Formula; Symmetry; System; Functional; Result
Sr6Bi2Al12O27; R3; -; DFT (r2SCAN); "formation energy relative to the convex hull 0.0 meV per atom; E_coh 6.00 eV atom⁻¹; density 4.33 g cm⁻³; formation energy with SOC -3.109 eV atom⁻¹"
Sc4SbPSe2; #10; 121Sb Mössbauer spectrum; DFT (r2SCAN); "isomer shift (IS) at the Sb site relative to InSb 1.48 mm/s; Mössbauer quadrupole coupling of antimony -0.64 mm/s; principal EFG component Vzz at the Sb site 1.46 ×10²¹ V/m²; ηQ(Sb) 0.77"
LaMnAlGe2; #119; -; DFT (r2SCAN); "3p-projected electron count per Al site in the occupied bands 2.1; centroid of the occupied Al 3p PDOS (EF = 0) -4.51 eV; 4s-projected electron count per Ge site in the occupied bands 1.3; centroid of the occupied Ge 4s PDOS (EF = 0) -9.14 eV; 4p-projected electron count per Ge site in the occupied bands 3.0; centroid of the occupied Ge 4p PDOS (EF = 0) -3.40 eV"
Y3Rh2AgIn3; #189; -; DFT (r2SCAN); "450 nm reflectance 51 %; 550 nm reflectance 53 %; 633 nm reflectance 52 %; 650 nm reflectance 53 %"